Calculated properties

| Formula | Space group | Case | Theory | Remark | Result |
|---|---|---|---|---|---|
| Li2TaNbO6 | P4mm | - | r²SCANh | - | calculated widest gap near the Fermi level 3.341 eV; calculated gap between filled and empty levels 3.341 eV |
| Rb3KIn4Sb4H4 | R3m | - | HSE06 | - | volume 30.5 Å³/atom |
| Mg2RuPt9 | P4/mmm | Pd(Ru), 1 in every 4 substituted | HSE06 | doubtful | substitution energy -0.43 eV |
| strontium digermanide (SrGe2) | R-3m | v(Ge)[0] (site 2 of 2), supercell of 24 atoms | WC | - | calculated gap between filled and empty levels 0.000 eV |